Formula & Space group & Case & Theory & Result \\
\hline
GeHf₅N₈ & Pm & neutral vacant N site (VN) (site 4 of 8), 28-atom supercell & PBEsol & theoretical max. energy gap near EF 0.512 eV; theoretical ε(lowest unoccupied) − ε(highest occupied) 0.000 eV \\
Ni₂AuSn & Fm-3m & (110)-oriented surface, 8.8 Å thin film & PBE & electron work function 4.73 eV \\